{"formula": "zirconium trialuminide", "sg": "I4/mmm", "case": "(103) surface plane, outer planes as cut: Al/Al/Al/Al at depths of 0.0/0.4/0.8/1.2 Å, number 1 by rising energy of 2 such terminations, which differ deeper down, axes: 4.0 × 4.0 × 17.3 Å", "xc": "optB88-vdW//rev-vdW-DF2", "remark": "not checked against measurements", "γ_surf (at mid-range chemical potentials) [J/m²]": 1.5}
{"formula": "HF-mediated Si–N bond cleavage in the Si(NH2)2(OH)-NH2 cluster model of SiN_x in water", "case": "3 added explicit waters, c(etchant) = 1 mol/L, associative path instead of the lowest path located", "xc": "r2SCAN-D4/SMD//B3LYP-D4", "remark": "this method missed its lab check; ωB97M-V's Si-N barriers are far below those from measured etch rates", "ΔG‡ at 25 °C (maximum rise in G from the reactants or any prior minimum) [kJ mol⁻¹]": 24.9}
{"formula": "cyclo[CH2CH2CH2CHCHCH] surface species on iridium (211)", "xc": "optB88-vdW//rev-vdW-DF2", "remark": "the same calculation in rev-vdW-DF2 missed its lab check", "formation energy w.r.t. CH4(g) + H2(g) [eV]": 2.98}
{"formula": "amorphous InGaO_x (In/Ga = 3/1)", "case": "Ga atom (bonded to 4 O; 3.17 Å from the defect) at interstitial H (charge +1; as a hydroxyl; nearest metals Ga at 2.5 Å, In at 2.7 Å, Ga at 2.9 Å, Ga at 3.2 Å and In at 3.2 Å)", "xc": "DFT (r2SCAN)", "remark": "such values missed their lab check; a learned potential made the glass", "C_Q(⁷¹Ga) [MHz]": -18.6, "asymmetry parameter of the nuclear quadrupole interaction": 0.27}